Simulation summary

1. antiperovskite Ca$_{3}$NSb, +2.4% [001] uniaxial strain: DFT-PBEsol longitudinal sound velocity v$_{l}$ (polycrystalline) 5.794 km s⁻¹, transverse sound velocity v$_{t}$ of the polycrystalline aggregate 3.686 km s⁻¹, θ$_{D}$^el 427.4 K
2. TiPtSi [F-43m]: PET-OMAD-S (machine-learned potential) longitudinal sound velocity v$_{l}$ (polycrystalline) 5.470 km s⁻¹, transverse sound velocity v$_{t}$ of the polycrystalline aggregate 2.750 km s⁻¹, θ$_{D}$^el 359.9 K